DFT results

Calculations on PdTeO₃ (space group C2/m, monoclinic) with r²SCAN+rVV10 yield a mean atomic volume of 13 Å^3/atom.

Calculations on Nb₅Au (space group P1̄, triclinic) with r2SCAN yield a mean atomic volume of 18 Å^3/atom.

With PBEsol, we obtain for SrW₂S₆ (space group C2/m, monoclinic) a mean atomic volume of 23 Å^3/atom.

With BEEF-vdW, we obtain for AgHgSCl (space group Pmma, orthorhombic) a mean atomic volume of 28 Å^3/atom.